Computed values

| Compound | Symmetry | Method | Elastic shear modulus [GPa] | Modulus of elasticity in tension [GPa] | expt. |
|---|---|---|---|---|---|
| FeB-type ThSi | - | DFT-r2SCAN | 38 | 101 | - |
| Sc7Ta2N7 | I4/mmm | DFT-r2SCAN | 134 | 330 | - |
| TiGe3O8 | No. 12 | DFT-r2SCAN | 139 | 352 | - |
| BeB12H12 | No. 140 | DFT-r2SCAN | 5 | 12 | - |
| KPbCl3 | Pnma | r²SCAN+rVV10 | 8 | 20 | - |
| Fe2RhBO6 | No. 33 | r²SCAN+U | 93 | 244 | - |
| GaAl8N9 | No. 156 | DFT-r2SCAN | 130 | 324 | - |
| Be2C | No. 225 | r²SCAN+rVV10 | 244 | 526 | Young's modulus 314.4 GPa (CaF2 type) |
| ScHf3C4 | No. 221 | DFT-r2SCAN | 161 | 389 | - |
| W3Re2O16 | No. 5 | r²SCAN+U+rVV10 | 23 | 56 | - |
| SrLaScIrSiO3 | P4/nmm | DFT-r2SCAN | 78 | 195 | - |
| Ca6VMo5O24 | No. 2 | r²SCAN+U | 38 | 98 | - |
| AlGeTaO6 | No. 102 | DFT-r2SCAN | 140 | 353 | - |
| V3O4 | No. 227 | DFT-r2SCAN | 60 | 164 | - |
| Cr3Si5B | Cmcm | DFT-PBEsol | 176 | 417 | - |
| SnB2O4 | Ama2 | DFT-r2SCAN | 102 | 252 | - |
| Ru2Si2O9 | No. 8 | r²SCAN+rVV10 | 33 | 85 | - |
| La2Gd4O9 | No. 12 | DFT-r2SCAN | 52 | 139 | - |
| RbBi3O5 | No. 14 | DFT-r2SCAN | 15 | 37 | - |
| La5Al4Br4 | No. 140 | r²SCAN+rVV10 | 33 | 82 | - |
| Ni5Pt4 | No. 12 | DFT-r2SCAN | 90 | 237 | - |
| Nd6ThSe8 | No. 225 | DFT-r2SCAN | 35 | 89 | - |
| La6Rh5 | No. 163 | DFT-r2SCAN | 20 | 55 | - |
| Sr3MoO6 | P21/c | DFT-r2SCAN | 53 | 136 | - |
| BaFe2Al9 | No. 191 | DFT-r2SCAN | 50 | 124 | - |
| Pt2GaSb | No. 59 | DFT-r2SCAN | 38 | 104 | - |
| BaAu2GeSe4 | No. 23 | r²SCAN+rVV10 | 10 | 28 | - |
| Sr6Mn2Fe2O13 | P4/mmm | r²SCAN+U | 76 | 192 | - |
| Cs2MgHg2Te4 | No. 72 | DFT-r2SCAN | 8 | 20 | - |
| Li3GeBO5 | No. 33 | DFT-r2SCAN | 63 | 158 | - |
| Sc2C | Fd-3m | DFT-r2SCAN | 56 | 140 | - |
| (H3O)HgF3 | R3c | r²SCAN+rVV10 | 18 | 49 | - |